DFT results

Pb2AlTaO6 (space group P4/mmm) was studied in r²SCAN, where its volume equals 12 Å³/atom.
rhombohedral Sc2CCl2 (space group R-3m, rhombohedral) was studied in optB88-vdW, where its volume equals 18 Å³/atom.
hexagonal ordered Ba0.5Ca0.5As (space group P-6m2, hexagonal) was studied in BEEF-vdW, where its volume equals 32 Å³/atom.
rhombohedral Nb2GaP (space group R-3m, rhombohedral) was studied in r²SCAN+SOC, where its volume equals 17 Å³/atom.
Within r²SCAN+D4, orthorhombic Li5NBr2 (space group Immm, orthorhombic) is found to have a volume of 17 Å³/atom.
Within r²SCAN, rhombohedral Mo2CrMn3 (space group R-3m, rhombohedral) is found to have a volume of 12 Å³/atom.
orthorhombic YRu2RhB2 (space group Cmmm, orthorhombic) was studied in BLYP, where its volume equals 14 Å³/atom.
trigonal Sn2GeSi9 (space group P3m1, trigonal) (+1.2% [0001] uniaxial strain) was studied in HSE06, where its volume equals 23 Å³/atom.